DFT results

| compound | space group | functional | RPBE E_ads(H2O, molecular) [eV] |
|---|---|---|---|
| WMo2NiB3(130) slab | Cmcm | RPBE | -0.46 |